DFT results

MgSrRbBr5 (C2/c) by r²SCAN+rVV10 → conduction-band effective mass at 5° from the c axis 0.40 mₑ, me* perpendicular to that axis 0.37 mₑ
K2CsOI (P4/mmm) by r²SCAN+rVV10 → effective mass of holes in the a–b plane 22 mₑ, hole effective mass along the c axis 0.36 mₑ
RhY (Cmcm) by r2SCAN → DOS at EF 0.18 per eV per atom
Pu3Cs4Si4O17 (P1) by r²SCAN+U → energy above the convex hull 16 meV per atom, crystal density 5.55 g/cm^3